Compound; Space group; System; Functional; Remark; Result
Ba3Ge2S7; P21/c; (100) surface; r²SCAN+rVV10; -; ionization potential 5.40 eV
rhombohedral LiSnCl3; R-3; -; r²SCAN+rVV10; -; bulk modulus 20 GPa
tetragonal LaBiOS2; -; -; the RPA on parting layers (on PBEsol's orbitals, with r²SCAN+rVV10's spacing and relaxation); -; exfoliation energy by the RPA 33.8 meV/Å²
In3AlSb4; P-43m; (100) surface; RPBE; relaxed again to a volume 8% larger than its try's; "adsorption energy of O by RPBE 0.15 eV; adsorption energy of CO by RPBE -0.03 eV; adsorption energy of O less that of CO by RPBE 0.18 eV"
tetragonal Ti3V2N3; I4/mmm; -; r²SCAN; -; formation energy -1.50 eV/atom
α-ZrSb2(211); -; -; r²SCAN; -; work function 4.30 eV
brannerite-type CoV2O6(201); -; -; r²SCAN+U; -; "adsorption energy of H2O on a metal or metalloid ion -1.24 eV; adsorption energy of NH3 on a metal or metalloid ion -1.24 eV; adsorption energy of H2O on a metal or metalloid ion less that of NH3 0.00 eV"
TiNb4C4; C2/m; (001) surface; r²SCAN; -; surface energy 2.39 J/m2